Computed values

| Compound | Symmetry | Method | Remark | Result |
|---|---|---|---|---|
| post-perovskite calcium iridate | - | r²SCAN | - | density 8.24 g/cm³; energy above competing phases -2 meV/atom; cohesive energy 5.45 eV/atom; states at Fermi level 0.24 per eV per atom |
| Fe1 Mg2 O8 Ta2 | C2/c | r2SCAN+U | the magnetic order is undecided | magnetic moment 0.31 μB per atom |